PBEsol+DMFT predicts that MoMn3Pd12 (P4/mmm) (at 6 GPa) has a largest lasting moment of a d shell in the paramagnet of 4.082 μB and a largest instantaneous moment of a d shell of 4.164 μB. r2SCAN meta-GGA predicts that InGaScBN4 (Pm) has a mean distance from the B site to its 4 nearest neighbours of 1.712 Å. HLE17 predicts that K3NaAu2As2 (Pm) has a calculated smallest direct gap of 1.530 eV. r2SCAN meta-GGA gives Ni2Co3 (P4/mmm) (ε_biax = +2.25% in the (110) plane) a density of states within about 0.2 eV of the Fermi level of 0.792 states/eV per atom, a spin polarisation near the Fermi level of -64.39 % and a largest spin moment on one atom of 1.941 μB. r2SCAN meta-GGA predicts that Ga4NAs2P (R3m) (at 7.5 GPa) has a volume of 17.9 Å³ per atom. DFT (PBEsol) gives PdPt2Ni2Ru (P4/mmm) (ε_biax = -2% in the (001) plane) a volume of 13.0 Å³ per atom. PET-OMat-S (machine-learned potential) predicts that Fe8Mo (I4/mmm) has an elastic constant C44 of 139.1 GPa, a Poisson's ratio (Hill average) of 0.131, a longitudinal speed of sound in a polycrystal of 4.260 km/s, a transverse speed of sound in a polycrystal of 2.777 km/s and an elastic Debye temperature of 405.8 K. optB88-vdW gives Sc2GaN3 (Cmcm) (Cmcm ordered phase, 22% dissimilar pairs) (remark: doubtful: it includes the strain energy of another functional's geometry) an energy relative to the Amm2 order of -20.97 meV/atom. MACE-MPA-0 (machine-learned potential) gives ordered V3Te0.5Se0.5 (P3) a shear modulus (Hill average) of 51.93 GPa, a Young's modulus (Hill average) of 138.1 GPa, a highest zone-centre vibration of the computed cell of 168.8 cm⁻¹, an energy relative to the Pm-3 order of -17.58 meV/atom, a Poisson's ratio (Hill average) of 0.330 and a longitudinal speed of sound in a polycrystal of 5.162 km/s. r2SCAN meta-GGA predicts that Mg2SiGeP2As2 (P1) (P1 order with 50% unlike pairs) has a volume of 22.6 Å³ per atom. HSE06+D3 gives 2H-WS2 (P63/mmc) (+3.6% shear strain between [11-20] and [1-100]) a mean distance to the nearest neighbour of 2.377 Å, a shortest distance from W to its first shell of neighbours of 2.377 Å and a longest distance from W to its first shell of neighbours of 2.406 Å. PBEsol+SOC predicts that Ni2FeTi (I4/mmm) (lattice fixed to that of TiFePt2) (remark: doubtful) has a magnetic moment of 0.62 μB per atom.